According to DFT (PBEsol), TlTaO<sub>4</sub> (space group No. 13) (remark: without LO-TO splitting) has an ω<sub>max</sub>(Γ) of 769 cm⁻¹. According to HSE06 hybrid DFT, La<sub>2</sub>GaTe (space group No. 123) (remark: without LO-TO splitting) has an ω<sub>max</sub>(Γ) of 158 cm⁻¹. According to PET-MAD-S 1.6 (machine-learned potential), Ba2MgP2 (space group Cmc21) (remark: without LO-TO splitting) has an ω<sub>max</sub>(Γ) of 289 cm⁻¹. According to PET-OMat-S+D3(BJ) (machine-learned potential), C<sub>16</sub>H<sub>8</sub>N<sub>2</sub> (space group No. 2) (remark: without LO-TO splitting) has an ω<sub>max</sub>(Γ) of 3153 cm⁻¹. At the PBEsol+U level, ZnAlPSe (space group No. 160) (remark: without LO-TO splitting) shows an ω<sub>max</sub>(Γ) of 436 cm⁻¹. According to DFT (PBEsol), Al<sub>5</sub>WCo<sub>4</sub> (space group No. 123) (remark: without LO-TO splitting) has an ω<sub>max</sub>(Γ) of 408 cm⁻¹. At the DFT (PBEsol) level, ordered GaP<sub>0.5</sub>As<sub>0.5</sub> (space group No. 115) (remark: without LO-TO splitting) shows an ω<sub>max</sub>(Γ) of 358 cm⁻¹. At the MACE-MPA-0 (machine-learned potential) level, Hf<sub>6</sub>Zn<sub>7</sub> (space group No. 166) (remark: without LO-TO splitting) shows an ω<sub>max</sub>(Γ) of 204 cm⁻¹. According to PET-OMAD-S (machine-learned potential), ZrSc<sub>2</sub>Pt<sub>3</sub>Hg<sub>3</sub> (space group No. 38) (remark: without LO-TO splitting) has an ω<sub>max</sub>(Γ) of 200 cm⁻¹. According to DFT-LDA, Au<sub>2</sub>HgSiS<sub>2</sub>Se<sub>2</sub> (space group No. 42) (remark: without LO-TO splitting) has an ω<sub>max</sub>(Γ) of 456 cm⁻¹. At the MACE-MPA-0 (machine-learned potential) level, CoNi<sub>2</sub>Si<sub>4</sub> (space group No. 166) (remark: without LO-TO splitting) shows an ω<sub>max</sub>(Γ) of 346 cm⁻¹. According to r2SCAN meta-GGA, L10 FeNi (space group P4/mmm) (at 2 GPa) (remark: without LO-TO splitting) has an ω<sub>max</sub>(Γ) of 311 cm⁻¹. According to EAM (force field), TiTaAl (space group P63/mmc) (remark: without LO-TO splitting) has an ω<sub>max</sub>(Γ) of 291 cm⁻¹. At the DFT (PBEsol) level, Ta<sub>3</sub>MoCo<sub>2</sub>Cu<sub>2</sub> (space group No. 99) (remark: without LO-TO splitting) shows an ω<sub>max</sub>(Γ) of 228 cm⁻¹. According to PET-MAD-S 1.6 (machine-learned potential), Cd4SSe2Te (space group P4/mmm) (remark: without LO-TO splitting) has an ω<sub>max</sub>(Γ) of 266 cm⁻¹. At the PET-OMAD-S (machine-learned potential) level, Pt2CuZn (space group I4/mmm) (remark: without LO-TO splitting) shows an ω<sub>max</sub>(Γ) of 219 cm⁻¹.